Simulation summary

* diamond cubic Si, substitutional Ni, defect charge -1, spin moment 1 μ$_{B}$, 1×10²⁰ defects per cm³, phonon-electron scattering not included: HSE06 (partly with r2SCAN force constants) + T-matrix and Boltzmann transport (remark: the same calculation in r2SCAN missed its lab check on dopants that give free carriers; leaves out scattering by the defect's spin or reorientation; rough, as its electronic state depends on the k-points) κ$_{L}$ (300 K, defect mass perturbation only) 127 W/(m K), lattice thermal conductivity κ$_{L}$ at 300 K including only the force-constant perturbation of the defect 39.2 W/(m K)
* ZnInGaO4 (R3m), vacancy on Ga's site, ordered model, charge -3, no free-carrier scattering, 1e20 defects/cm³: PBEsol (partly with r2SCAN force constants) + T-matrix and Boltzmann transport (remark: the same calculation in r2SCAN missed its lab check on dopants that give free carriers; the defect's scattering is probably a little low; the real, disordered material conducts heat much less well; a lower structure may have been missed; this charge state may not be the stable one) c-axis lattice thermal conductivity κ$_{L}$ at 300 K 12.3 W/(m K)
* bixbyite In2O3 (Ia-3), Li on In's site, C2-symmetric In site, charge +1, 1 unpaired electron, no free-carrier scattering, 1e20 defects/cm³: r2SCAN + T-matrix and Boltzmann transport (remark: this method missed its lab check on dopants that give free carriers; the defect's scattering is probably a little low; leaves out scattering by the defect's spin or reorientation; rough, as an atom is too loosely held to be harmonic) lattice contribution to thermal conductivity at 300 K including boundary scattering with L$_{b}$ = 20 nm 3.12 W/(m K), lattice contribution to thermal conductivity at 300 K including boundary scattering with L$_{b}$ = 100 nm 4.71 W/(m K), lattice contribution to thermal conductivity at 300 K including boundary scattering with L$_{b}$ = 1000 nm 7.51 W/(m K)
* 4H-SiC, Si-site Nb, 4H, site Si_k, q = -1, 2S = 2, no phonon-carrier scattering, directional avg.: HSE06 (partly with r2SCAN force constants) + T-matrix and Boltzmann transport (remark: the same calculation in r2SCAN missed its lab check on dopants that give free carriers; the defect's scattering is probably a little low; leaves out scattering by the defect's spin or reorientation; rough, as it's largely extrapolated to long waves; rough, as its electronic state depends on the k-points) lattice thermal conductivity at 300 K for a defect concentration of 1 × 10²¹ cm⁻³ 61.0 W/(m K)